Computed values

Si2TeSe3 [Cm], n-type carriers by r2SCAN with spin–orbit coupling → 300 K Seebeck coefficient when doped to 1e+18 carriers per cubic centimeter -439 μV K⁻¹, 300 K Seebeck coefficient when doped to 1e+19 carriers per cubic centimeter -246 μV K⁻¹, 300 K Seebeck coefficient when doped to 1e+20 carriers per cubic centimeter -89 μV K⁻¹, 300 K Seebeck coefficient when doped to 1e+21 carriers per cubic centimeter -33 μV K⁻¹
Sr2ScInS5 [Cmc21], holes by HSE06 with spin–orbit coupling → 300 K Seebeck coefficient when doped to 1e+18 carriers per cubic centimeter 496 μV K⁻¹, 300 K Seebeck coefficient when doped to 1e+19 carriers per cubic centimeter 302 μV K⁻¹, 300 K Seebeck coefficient when doped to 1e+20 carriers per cubic centimeter 139 μV K⁻¹, 300 K Seebeck coefficient when doped to 1e+21 carriers per cubic centimeter 52 μV K⁻¹